compound; symmetry; case; theory; theoretical bandgap energy [eV]; measured
NbBSe; R-3m; +1.5% uniaxial strain along [1-100]; HISS+SOC; 0.0; -
AlAg2; Cm; -; HSE06; 0.0; -
rhombohedral Al4C3; -; -; HSE06; 2.2; band gap 3.0 eV (approximate value)
C2INO; P-1; -; WC; 2.3; -
CdAgNaGeO4; I-4; -; GW (G0W0@r2SCAN); 2.2; -
Sr2Ge; Fm-3m; uniaxial strain ∥ [111]: -1.5%, transverse dimensions constant; GLLB-SC; 1.1; -
CdP2; Pna21; -2.4% equibiaxial strain in (001); HSE06; 2.1; unstrained CdP2 (phase not stated): band gap 2.02 eV
AlCuBaSi2; I-4m2; -; HSE12s; 0.0; -